At the rSCAN level, Na2BaMgP2O8 (P-3) (under biaxial strain of -2.25% in the (0001) plane) shows a calculated bandgap energy of 5.93 eV.
According to LDA (VWN), Sn2FeH6 (Fm-3m) has a calculated bandgap energy of 0.00 eV.